First-principles data

With r2SCAN meta-GGA, we obtain for Pb3Sn2S5 [C2/m] (remark: doubtful: the cells may differ in a second way, such as a distortion that only some of them made, so their differences needn't come from the stated change) a shortest distance from Sn to its first shell of neighbours of 2.874 Å.
Calculations on Pd4AuAgSn4 [Pm] with r2SCAN meta-GGA yield a shortest distance from Sn to its first shell of neighbours of 2.633 Å and a longest distance from Sn to its first shell of neighbours of 3.024 Å.